Simulation summary

Compound, Symmetry, System, Theory, Remark, Result
MgY₂Ag, "P4/mmm, tetragonal", "(110) facet, 10.4 Å thick layer", HISS, -, mean density of states in a window of roughly ±0.2 eV centred on EF 0.761 states/eV per atom
SrPd₃P, "C2/m, monoclinic", "neutral V_Pd defect (12-fold site), cell size N_atoms = 30", PBEsol, -, mean density of states in a window of roughly ±0.4 eV centred on EF 0.418 states/eV per atom
ScNi₂Ag, "P4/mmm, tetragonal", "Hf_Sc defect, site fraction 1/8", PBEsol, -, mean density of states in a window of roughly ±0.4 eV centred on EF 0.495 states/eV per atom
CoSe₂, -, "(001) slab, thickness ≈ 10 Å", WC, -, calculated E_gap 0.00 eV
MgCdZn₂Te₄, "P3m1, trigonal", -, r²SCAN, -, hole effective mass mh* harmonically averaged over directions 0.321 m_0
Mn₄AuC₂As, "P-6m2, hexagonal", "Re_Mn defect (site 1 of 2), site fraction 1/16", r2SCAN+rVV10, -, mean density of states in a window of roughly ±0.4 eV centred on EF 0.429 states/eV per atom; spin polarisation near the Fermi level -18.05 %; total spin moment per cell 39.66 Bohr magnetons; largest on-site spin moment 2.925 Bohr magnetons
SrPt₂Cd₄, "P4₂/mnm, tetragonal", "Ni_Pt defect, site fraction 1/8", PBEsol, -, substitutional energy 1.19 eV
Au₂Cu₃InSn₆, "R-3, rhombohedral", "neutral Au_Cu defect (next to 1 Au, 1 In and 6 Sn), 24 atoms per supercell, pure elements as reference", optPBE-vdW, doubtful: it includes the strain energy of another functional's geometry, defect formation energy 0.01 eV
Fe₁₁Si₅, "Pm-3m, cubic", "Sb_Si defect (site 2 of 3), x_Sb = 5%", PBEsol+DMFT, -, maximum dynamically screened moment of a d shell in the paramagnetic state 2.387 Bohr magnetons; maximum instantaneous local moment of a d shell 2.633 Bohr magnetons
Ba₂In₅Al₃, "P-4m2, tetragonal", -, TM, -, mean density of states in a window of roughly ±0.4 eV centred on EF 0.309 states/eV per atom
Y₃Sc₂In₂N₇, "Imm2, orthorhombic", "neutral Oᵢ defect, 28 atoms per supercell, pure elements as reference", HSE06, doubtful: it includes the strain energy of another functional's geometry, defect formation energy 0.00 eV
SnGe₃Te₄, "Pm, monoclinic", "neutral V_Sn defect, 32 atoms per supercell, pure elements as reference", r2SCAN+rVV10, -, defect formation energy 0.74 eV